DFT results

a-InGaZnO (In:Ga:Zn = 2:3:1), O atom (bonded to 1 In and 2 Ga; 3.53 Å from the defect) at an O vacancy holding one H (charge -1; as H on metal; the missing O was bonded to 2 In, 1 Ga and 1 Zn; nearest metals In at 2.1 Å, Zn at 2.1 Å, Ga at 2.3 Å, In at 2.9 Å and Ga at 3.4 Å) by LAK on r²SCAN geometries (remark: such values missed their lab check; a learned potential made the glass; it may ionize in a larger cell; metals trap two of the electrons, and in HSE06 such forms are almost never as stable as charge +1) -> nuclear quadrupole coupling constant C_Q of ¹⁷O 4.39 MHz